DFT results

formula & space group & system & method & remark & result \\
\hline
Mg2GeO4 & Pnma & Mg on Ge's site, in the growth that favours it most & r2SCAN with HSE06 band edges & further charges may be stable & defect formation energy at the valence band maximum (q = -1) 6.29 eV; defect formation energy at the valence band maximum (q = -2) 9.49 eV \\
Os$_{2}$Mg$_{4}$LiH$_{13}$ & P6$_{3}$/mmc & Os self-interstitial (Os$_{\mathrm{i}}$), host decomposition products as atomic reservoirs & r2SCAN with HSE06 band edges & further charges may be stable & defect formation energy at the valence band maximum (q = -2) 9.22 eV \\
MoLa$_{6}$O$_{12}$ & R$\bar{3}$ & O self-interstitial (O$_{\mathrm{i}}$), in the growth regime where the defect forms most readily & r2SCAN with HSE06 band edges & - & defect formation energy at the valence band maximum (q = +2) -0.08 eV \\
cubic double perovskite TaYBa$_{2}$O$_{6}$ & - & N on the O site (NO), in the growth regime where the defect forms most readily & r2SCAN with HSE06 band edges & further charges may be stable; The perfect crystal gains by a distortion that a defect or a carrier set off in another calculation, so it is probably unstable at 0 K, and these numbers are for the undistorted form & defect formation energy at the valence band maximum (q = +3) -2.15 eV; defect formation energy at the valence band maximum (q = +2) -1.36 eV; defect formation energy at the valence band maximum (q = +1) 0.34 eV \\
ZnAlON & Pmc21 & O on N's site, in equilibrium with the phases into which the crystal would decompose & r2SCAN with HSE06 band edges & - & defect formation energy at the valence band maximum (q = +1) -1.60 eV; defect formation energy at the valence band maximum (q = 0) 1.80 eV \\
CuNb3O8 & P21/c & C on O's site, site 4e at 0.35 0.6 0.54, in the growth that favours it most & r2SCAN with HSE06 band edges & further charges may be stable & defect formation energy at the valence band maximum (q = 0) 6.75 eV; defect formation energy at the valence band maximum (q = -2) 7.62 eV \\
CdZn3Se4 & P-4m2 & Mn on Zn's site, site 2f at 0.5 0.5 0.26, in the growth that favours it most & r2SCAN+rVV10 with HSE06 band edges & - & defect formation energy at the valence band maximum (q = +1) 0.23 eV; defect formation energy at the valence band maximum (q = 0) 0.11 eV \\
Si2ON2 & Cmc21 & interstitial Si, in the growth that favours it most & r2SCAN with HSE06 band edges & - & defect formation energy at the valence band maximum (q = +4) -0.77 eV \\